Computed values

At the r2SCAN+rVV10 level, P4/mmm TiAl(101) on Cmc21 Si2N2O(100) shows an interface dipole of -0.55 eV.